First-principles data

With DFT-r2SCAN, we obtain for Au7Cs9Sn2 (P-42m) a formation enthalpy of -0.29 eV atom⁻¹.
Calculations on CoH4Na (P4/mmm) with DFT-r2SCAN (remark: the crystal is unstable) yield a reaction energy for H2 evolution of -0.91 eV per molecule.
Calculations on Cl18Re3Tl2 (P1) with r²SCAN+rVV10 yield a shear modulus G of 8 GPa and a Young's modulus of elasticity of 20 GPa.
Calculations on the (001) surface of Hf2TaC2N (P4/nmm) with DFT-r2SCAN yield a surface energy γ of 1.39 J/m^2.
With r²SCAN, under hydrostatic pressure, we obtain for Cs2KO6Os (Fmm2) a B (hydrostatic compression) of 38 GPa.
Calculations on Fe8MoTi3(11-26) surface (R3m) with DFT-r2SCAN yield a surface energy γ of 2.59 J/m^2.
With r²SCAN+U, we obtain for calcite-type BFeO3(10-14) surface (R-3c) a surface energy γ of 0.86 J/m^2.
With r²SCAN+rVV10, we obtain for F8IY (P-1) a density ρ of 4.41 g/cc, a ΔE vs. competing phases of 30 meV per atom and a cohesive energy Ec of 4.11 eV atom⁻¹.
Calculations on InNbO3 (P-1) with DFT-r2SCAN yield a formation enthalpy of -2.33 eV atom⁻¹.
Calculations on CuIn2O4W (P2/m) with DFT-r2SCAN yield a density ρ of 8.13 g/cc, a ΔE vs. competing phases of 82 meV per atom, a cohesive energy Ec of 5.00 eV atom⁻¹ and a N(EF) of 0.08 per eV per atom.
Calculations on Ca2GaLaS5 (Cmc21) with DFT-r2SCAN yield a formation enthalpy of -1.99 eV atom⁻¹.
With DFT-r2SCAN, we obtain for CaMnO3 (Pnma) a spontaneous weak-ferromagnetic magnetisation μ_0M of 17.1 mT.